A Ga atom (bonded to 4 O at 1.80 to 1.88 Å) in amorphous In-Ga-Zn oxide (In:Ga:Zn = 2:2:1) (defect-free, quenched sample 3) was studied in r²SCAN with semicore states (remark: such values missed their lab check; a learned potential made the glass), where its C_Q (e²qQ/h) of ⁷¹Ga equals 17.2 MHz. Within LAK on r²SCAN geometries, a Ga atom (bonded to 4 O; 2.68 Å from the defect) at an O vacancy holding one H (charge +1; as H on metal; the missing O was bonded to 3 Ga; nearest metals Ga at 1.7 Å, Ga at 2.0 Å, Ga at 2.7 Å, Zn at 3.2 Å and Zn at 3.2 Å) in amorphous gallium zinc oxide with an atomic Ga:Zn ratio of 1:1 (remark: such values missed their lab check; a learned potential made the glass) is found to have a C_Q (e²qQ/h) of ⁷¹Ga of 20.6 MHz. A Ga atom (bonded to 5 O at 1.83 to 2.18 Å) in amorphous InGaZnO4 generated with a cooling rate of 3 K/ps (quenched sample no. 5, free of defects) was studied in r²SCAN (remark: such values missed their lab check; a learned potential made the glass), where its C_Q (e²qQ/h) of ⁷¹Ga equals 12.4 MHz and its EFG tensor asymmetry equals 0.10. A Ga atom (bonded to 5 O; to 4 O without the defect; 3.95 Å from the defect) at an O vacancy holding two H (charge +2; as one H on metal and a hydroxyl; the missing O was bonded to 1 In, 1 Ga and 2 Zn; nearest metals Ga at 1.8 Å, Zn at 2.1 Å, In at 2.5 Å, Zn at 2.9 Å and Zn at 3.5 Å) in amorphous In-Ga-Zn oxide (In:Ga:Zn = 4:2:3) was studied in r²SCAN (remark: such values missed their lab check; a learned potential made the glass), where its C_Q (e²qQ/h) of ⁷¹Ga equals -16.5 MHz and its EFG tensor asymmetry equals 0.55. Within r²SCAN, a Ga atom (bonded to 5 O at 1.88 to 2.08 Å) in amorphous In-Ga-Zn oxide (In:Ga:Zn = 2:3:1) (defect-free, quenched sample 1) (remark: such values missed their lab check; a learned potential made the glass) is found to have a C_Q (e²qQ/h) of ⁷¹Ga of 16.2 MHz and an EFG tensor asymmetry of 0.45. Within r²SCAN, a Ga atom (bonded to 4 O at 1.85 to 1.88 Å) in amorphous indium gallium oxide with an atomic In:Ga ratio of 1:2 (quenched sample no. 2, free of defects) (remark: such values missed their lab check; a learned potential made the glass) is found to have a C_Q (e²qQ/h) of ⁷¹Ga of 9.6 MHz and an EFG tensor asymmetry of 0.73. Within r²SCAN with semicore states, a Ga atom (bonded to 5 O at 1.87 to 2.17 Å) in amorphous Ga2O3 (quenched sample no. 4, free of defects) (remark: such values missed their lab check; a learned potential made the glass) is found to have a C_Q (e²qQ/h) of ⁷¹Ga of -21.6 MHz. A Ga atom (bonded to 4 O; 3.25 Å from the defect) at an O vacancy holding two H (charge 0; as two H on metals; the missing O was bonded to 3 Ga; nearest metals Ga at 2.0 Å, Ga at 2.0 Å, Ga at 2.5 Å, Ga at 3.2 Å and Ga at 3.6 Å) in amorphous indium gallium oxide with an atomic In:Ga ratio of 1:5 was studied in r²SCAN (remark: such values missed their lab check; a learned potential made the glass), where its C_Q (e²qQ/h) of ⁷¹Ga equals 13.9 MHz and its EFG tensor asymmetry equals 0.19.